According to HSE06, the (110) facet of cubic magnesium rhodium antimonide MgRhSb (F-43m) (13.1 Å film) has an electronic DOS in a window of about ±0.2 eV centered on the Fermi energy of 0.459 states/eV per atom.